PET-MAD-S 1.6 (machine-learned potential) gives Bi substituting for As in Ag3AsS4 (P-43m) (1 in 4) a substitution energy of 0.4 eV.

vdW-DF2 gives Tl substituting for Cd in CdInAlO4 (Imma) (1 in 4) (remark: doubtful: it includes the strain energy of another functional's geometry) a substitution energy of 1.9 eV.

DFT-PBEsol predicts that a selenium dopant on an arsenic site in sodium magnesium arsenide (NaMgAs) (No. 129) (sublattice concentration 1/8) (remark: doubtful: it includes the strain energy of another functional's geometry) has a substitution energy of -0.1 eV.

SevenNet-0 (machine-learned potential) gives Ge substituting for Al in In2AlAs2Sb (P3m1) (1 in 4) a substitution energy of 0.8 eV.